DFT results

Formula  Case  Theory  Remark  per-cell infrared absorption intensity for light polarized normal to the surface [km/mol]
β-Si$_3$N$_4$(0001) with NH$_2$ and NH coverages of 6.0 and 6.0 nm⁻²  band of the antisymmetric Si-C stretch of CH3 bonded to Si (mixed with the rock of CH3 bonded to Si; the lower in wavenumber of 2 such; one mode per cell) at the reacting site after the step N-H* + SiMe3(NMe2) → N-SiMe2(NMe2)* + CH4, 1.5 nm² cell  r2SCAN+rVV10  not checked against measurements; the product may have lower forms  0.0
bare α-Al2O3(0001)  band of the antisymmetric N-C stretch of CH3 bonded to N (the higher in wavenumber of 2 such; one mode per cell) at the reacting site after the step SiMe2(NMe2)2 → SiMe2(NMe2)* + NMe2*, 1.4 nm² cell  DFT (PBEsol)  not checked against measurements; other bonds also changed, which the equation doesn't show; the product may have lower forms  0.1
adsorbate-free Ru(0001)  band of the C-C stretch of CH bonded to two C and Ru (mixed with the bend of CH bonded to two C and Ru; the 2nd highest in wavenumber of 5 such; 2 modes per cell) at the reacting site after the step RuCp2 → Ru(C5H5)* + C5H5*, 1.0 nm² cell  r2SCAN+rVV10  not checked against measurements; the product may have lower forms  0.0
adsorbate-free Mo(110)  band of the Mo-O stretch of O bonded to C and three Mo (mixed with the skeletal bend at Mo bonded to 10 Mo and O; the lower in wavenumber of 2 such; one mode per cell) at the reacting site before the step OMe* → H2C=O* + H* (earlier: OMe is adsorbed alone), 1.1 nm² cell  rev-vdW-DF2  not checked against measurements  0.1